Simulation summary

Compound	Space group	Case	Method	Remark	Result
AsClTe	C2/m	-	PET-OMat-S+D3(BJ) (machine-learned potential)	-	highest phonon frequency at q = 0 for the cell used in the calculation 240.2 1/cm
Mg2Na2O7Si2	P-31m	-	r²SCAN	without LO-TO splitting	top zone-centre optical mode 1111 1/cm
BiSb3Se4Te2	Pm	-	vdW-DF3-opt1	-	heat of formation -0.2 eV/atom
AgInGeSe4	I-4	-	r²SCAN	-	wavenumber of the lowest-lying optical phonon at the Brillouin zone centre (negative if imaginary) 45.80 1/cm
COTi2	I41/amd	-	SG4	-	average DOS within approximately ±0.2 eV of the Fermi level 0.380 states/eV per atom
sodium yttrium osmium hydride (NaYOsH6)	F-43m	-	PET-MAD-S 1.6 (machine-learned potential)	-	bulk modulus B 68 GPa
PdPt2S5Te	Cm	-	HSE06+D3(BJ)	-	Pt3TeS5–Pd3TeS5 mixing energy (Cm endmembers as reference) -12.13 meV per atom
PdSi2	Fm-3m	-	PET-OMat-S (machine-learned potential)	-	elastic stiffness constant C11 144.7 GPa; elastic stiffness constant C12 139.1 GPa; elastic stiffness constant C44 -2.31 GPa
Ba4AsCl5	Immm	-	HSE06	-	highest phonon frequency at q = 0 for the cell used in the calculation 180.8 1/cm
barium gallium oxide (Ba2Ga2O5)	C2/m	-	GGA-PBEsol	-	heat of formation -2.3 eV/atom
Cd3GaIn2Sr2Zn2	C2	-	r²SCAN	-	average DOS within approximately ±0.2 eV of the Fermi level 0.407 states/eV per atom
CaFH2Rb	P4/mmm	-	WC	-	cell volume per atom 17 Å3/atom
AsGaInN	Pmn21	-3% isotropic strain within the (001) plane	HSE06	-	cell volume per atom 18 Å3/atom
AsGaInP	P-4m2	-	PET-OMat-S (machine-learned potential)	-	cell volume per atom 25 Å3/atom
CdI2-type I2V	-	-1.5% axial strain in the [1-100] direction	r2SCAN+D3(BJ)	-	magnetic moment 1.0 μB/atom
Ti-Cu-Hg compound Ti2CuHg	P4/mmm	-	GGA-PBEsol	-	average DOS within approximately ±0.4 eV of the Fermi level 1.146 states/eV per atom; highest phonon frequency at q = 0 for the cell used in the calculation 290.9 1/cm; TiHg–TiCu mixing energy (P4/mmm endmembers as reference) 20.45 meV per atom